DFT results

| crystal | case | theory | remark | momentum-transfer cross section at 100 eV [Å²] | momentum-transfer cross section at 300 eV [Å²] | momentum-transfer cross section at 1000 eV [Å²] | momentum-transfer cross section at 3000 eV [Å²] |
|---|---|---|---|---|---|---|---|
| Os + Hg system (two neutral atoms in free space) | lowest state found, classical two-body scattering using the repulsive portion of V(R), COM collision energy | scalar-relativistic r²SCAN | not checked against measurements | 5.81 | 3.83 | 2.29 | 1.34 |